First-principles data

When Al1 N4 Ti3(11-20) [P3m1] (6.4 Å thick layer) is calculated with r2SCAN meta-GGA, the work function φ is 3.47 eV.
When Mo1 W2 [Cmmm] is calculated with EAM (force field), the atomic volume is 15.9 Å³/atom.
We ran HSE06 hybrid DFT on HgZnSeTe [R3m] and found that its calculated largest gap near E<sub>F</sub> is 0.701 eV and its calculated energy of the lowest unoccupied state relative to the highest occupied state is 0.701 eV.
We ran rVV10 on the (110) surface of CsCl-type MgRh [Pm-3m] (6.6 Å film) and found that its work function φ is 4.58 eV.
When a freestanding sheet of 1T-titanium diselenide [P-3m1] (number of layers: 4) is calculated with DFT-LDA, the N(E) within ~0.2 eV of E<sub>F</sub> is 0.326 states/eV per atom.
When a freestanding sheet of Bi1 Sb1 Te3 [Cm] (number of layers: 2) is calculated with PBE+D3(BJ), the effective mass of electrons is 0.09 m_0.
When CaFe2PAs [I4mm] is calculated with DFT-LDA, the N(E) within ~0.2 eV of E<sub>F</sub> is 0.468 states/eV per atom.
When ordered BiSbSe<sub>0.5</sub>S<sub>1.5</sub>Te [Pm] is calculated with PBE+D3(BJ), the effective mass of electrons is 0.15 m_0.
When Zr substituting for La in La2Zn17 [R-3m] (1 in 4) is calculated with DFT (PBEsol), the N(E) within ~0.4 eV of E<sub>F</sub> is 0.251 states/eV per atom.
When the neutral point defect Li<sub>i</sub> in Ba1 Nb2 O11 V2 [R-3m] (vs. pure elements, 32 atoms/cell) is calculated with DFT (PBE), the energy of formation is -0.85 eV.
We ran r2SCAN meta-GGA on PdPtSi2 [Pmn21] and found that its N(E) within ~0.2 eV of E<sub>F</sub> is 0.254 states/eV per atom.
When Co1 Ni1 Si4(11-20) [R-3m] (3.8 Å thick layer) is calculated with PET-OMat-S (machine-learned potential), the surface energy γ is 1.45 J m-2.
When N1 O2 Sr1 Ta1 [Pmc2<sub>1</sub>] is calculated with DFT (PBEsol), the lattice parameter along the a axis is 3.966 angstrom, the b-axis lattice constant is 5.742 angstrom, the unit-cell edge length c is 5.742 angstrom, the D<sub>calc</sub> is 7.990 g/cm3, the mean distance to the closest neighbouring atom is 2.081 angstrom and the minimum atomic pair distance r<sub>min</sub> is 1.903 angstrom.
We ran PBE+D3 on brucite MgH<sub>2</sub>O<sub>2</sub> and found that its formation energy is -1.86 eV/atom. Experimentally, MgH2O2 (P-3m1) has a formation enthalpy of -924.54 kJ/mol, or -1.9164 eV/atom (298.15 K).
When the neutral point defect V<sub>Ta</sub> in tantalum digermanide [P3<sub>2</sub>12] (27-atom host supercell, Ta-rich regime) is calculated with r2SCAN meta-GGA, the energy of formation is 2.33 eV.
When ordered Zr<sub>0.5</sub>Hf<sub>0.5</sub>O<sub>2</sub> [I-4m2] is calculated with HSE06@PBE, the calculated smallest direct gap is 6.239 eV.
We ran vdW-DF-cx on the point defect P<sub>N</sub> in a sheet of B1 Br2 N1 Y2 (sublattice concentration 1/4) (remark: doubtful) and found that its work function φ is 4.43 eV.
When Fe4 Li1 Mg1 O8 [F-43m] is calculated with MACE-MPA-0 (machine-learned potential) (remark: not the ground state), the Debye temperature (elastic) is 575.8 K.
We ran r2SCAN meta-GGA on the point defect Cl<sub>O</sub> in manganese(II) oxide [R-3m] (sublattice concentration 1/14) (remark: doubtful) and found that its substitutional energy is 4.48 eV.
We ran HSEsol on the point defect Ce<sub>Y</sub> in Al1 In2 O6 Y1 [R3] (dopant: Ce, 25%) and found that its calculated largest gap near E<sub>F</sub> is 3.016 eV, its calculated energy of the lowest unoccupied state relative to the highest occupied state is 0.798 eV, its total spin moment m<sub>s</sub> of the cell is 1 μ_B and its largest local magnetic moment (spin contribution) is 0.908 μ_B.
We ran AM05 on the (100) surface of orthorhombic MgSiN2 [Pna21] (10.6 Å film) and found that its valence band maximum below the vacuum level is 4.56 eV.
When SnGe3S4 [Pm] is calculated with rev-vdW-DF2, the atomic volume is 21.7 Å³/atom.
We ran DFT-LDA on a (001)-oriented slab of Ba1 Pt1 Si1 (approximately 10 Å thick, indexed in the ordered unit cell, with Ge on the outermost Pt sites) and found that its work function φ is 3.37 eV.
When Au1 Hf2 Ti2 Zn1 [Cm] is calculated with PET-OMat-S (machine-learned potential), the atomic volume is 18.5 Å³/atom.
We ran DFT (PBEsol) on Au1 Mg3(0001) [P6<sub>3</sub>/mmc] (17.0 Å thick layer) (remark: doubtful) and found that its N(E) within ~0.2 eV of E<sub>F</sub> is 0.346 states/eV per atom.
When B6 N1 P5 [P31m] is calculated with DFT (PBE), the effective mass of electrons is 0.34 m_0.
When titanium dioxide(001) [Pnma] (9.0 Å thick layer) is calculated with DFT (PBEsol), the surface energy γ is 0.79 J m-2. In the lab, TiO2 (rutile, P42/mnm) shows a mean surface energy of 2.2 J/m² (surface enthalpy).
When the (11-20) surface of CdHgTe2 [R3m] (4.7 Å film) is calculated with r2SCAN meta-GGA, the calculated smallest direct gap is 1.899 eV.
We ran DFT (PBEsol) on Ir1 La1 P1(110) [I4<sub>1</sub>md] (5.8 Å thick layer) and found that its mean distance to the closest neighbouring atom is 2.501 angstrom, its film thickness (nucleus to nucleus) is 4.156 angstrom and its minimum atomic pair distance r<sub>min</sub> is 2.270 angstrom.
We ran DFT (PBEsol) on C1 Hf1 Mo1 N1(11-20) [P3m1] (7.4 Å thick layer) and found that its work function φ is 4.07 eV.
We ran DFT (PBE) on the (111) surface of CaF2 [Fm-3m] (9.6 Å film) and found that its electron affinity (EA) is 1.45 eV.
When dinickel germanide(100) [Pnma] (7.7 Å thick layer) is calculated with DFT (PBE), the surface energy γ is 1.24 J m-2.